When Ni substituting for Al (site 1 of 3) in MnAl6 (Cmcm) (1 in 24) is calculated with r2SCAN, the substitution energy E_sub is -0.22 eV. We ran PBEsol on the Nb_Hf defect in Hf2S (P6_3/mmc, #194) (1 in 16) and found that its substitution energy E_sub is 0.87 eV. When the Zr_Ca defect in CaNi3Al2 (P6/mmm, #191) (1 in 6) is calculated with PBEsol, the substitution energy E_sub is -0.15 eV. We ran PET-OMat-S (machine-learned potential) on the Ni_Ir defect (site 1 of 3) in Ta3Ir5 (Cmmm, #65) (1 in 20) and found that its substitution energy E_sub is 0.57 eV. We ran rev-vdW-DF2 on the P_As defect (site 2 of 4) in InGa2Al3As6 (R3, #146) (1 in 24) (remark: doubtful: it includes the strain energy of another functional's geometry) and found that its substitution energy E_sub is -0.24 eV. We ran LDA on the Si_C defect in U2RhC2 (I4/mmm, #139) (1 in 10) (remark: doubtful) and found that its substitution energy E_sub is 1.91 eV. When Sn substituting for Ge in Sr2GeO4 (P21/c) (1 in 4) is calculated with AM05 (remark: doubtful: it includes the strain energy of another functional's geometry), the substitution energy E_sub is 1.80 eV. We ran vdW-DF-C09 on Zr substituting for V in NbVO5 (Pnma) (1 in 4) (remark: doubtful: it includes the strain energy of another functional's geometry) and found that its substitution energy E_sub is 0.60 eV. When Pb substituting for Na (site 2 of 2) in Na3Sn2F6Cl (R-3c) (1 in 6) is calculated with HSE06 (remark: doubtful: it includes the strain energy of another functional's geometry), the substitution energy E_sub is 3.72 eV. When the Hf_Ti defect in TiSiC2 (Pmc2_1, #26) (1 in 8) is calculated with r2SCAN, the substitution energy E_sub is 0.04 eV. We ran SevenNet-0 (machine-learned potential) on S substituting for N (site 1 of 6) in In5Al3N8 (Pm) (1 in 16) and found that its substitution energy E_sub is 0.29 eV. When the N_O defect in MoOCl4 (I4, #79) (1 in 4) is calculated with r²SCAN+D3(BJ), the substitution energy E_sub is 4.33 eV.